Within GGA-PBE, zircon-type NpSiO4 is found to have a formation energy of -2.9 eV/atom.
Within GGA-PBE, monoclinic Al3Cr2O5(OH)5 (space group Cm, #8) is found to have a density of 3.46 g/cm³, an energy above competing phases of 13 meV/atom and a cohesive energy of 5.06 eV/atom.
Within HSEsol, elpasolite cesium silver bismuth chloride is found to have a formation energy of -1.5 eV/atom.
hexagonal thallium vanadium fluoride TlVF3 (space group P6_3/mmc, #194) was studied in r2SCAN+U, where its density equals 6.32 g/cm³ and its energy above competing phases equals 93 meV/atom.
rhombohedral Zr2AsTe2 (space group R-3m, #166) was studied in r2SCAN+D4, where its magnetic moment equals 0.0 μB/atom.
Within r2SCAN+rVV10, Na3LaS3 (space group Pm-3m) is found to have an energy above competing phases of 70 meV/atom.
tetragonal VMo4SiB2 (space group I4/mcm, #140) was studied in r2SCAN meta-GGA, where its formation energy equals -0.6 eV/atom.
Within r2SCAN+rVV10, trigonal Sc(OH)2Br (space group P-3m1, #164) is found to have a volume of 14 Å³/atom.
Within r2SCAN meta-GGA, tetragonal copper beryllium rhenium oxide Cu2BeRe4O16 (space group I4_122, #98) is found to have a volume of 40 Å³/atom.
orthorhombic Li-Y-Al compound Li2Y3Al9 (space group Immm, #71) was studied in GGA-PBE, where its volume equals 19 Å³/atom.
Within HSE06 with spin-orbit coupling, rhombohedral bismuth magnesium telluride Bi2MgTe4 (space group R-3m, #166) is found to have an excess of the least direct gap over the band gap by HSE06 with spin-orbit coupling of 0.00 eV and a narrowing of HSE06's band gap by spin-orbit coupling of 0.94 eV.
Within r2SCAN+rVV10, rhombohedral PbBiTe2Br (space group R3m, #160) is found to have a formation energy of -0.5 eV/atom.
Within r2SCAN meta-GGA, rock salt rhodium monohydride is found to have a density of 10.61 g/cm³ and a states at Fermi level of 0.48 per eV per atom.
Within r2SCAN+U, monoclinic cesium cobalt oxide Cs3Co4O8 (space group Cm, #8) is found to have a formation energy of -1.3 eV/atom.
Within HSE06+D3, orthorhombic C7H12N2Cl2 (space group Cmcm, #63) is found to have a formation energy of -0.2 eV/atom.
rhombohedral vanadium rhenium oxide VReO6 (space group R3, #146) was studied in r2SCAN+rVV10, where its bulk modulus equals 55 GPa.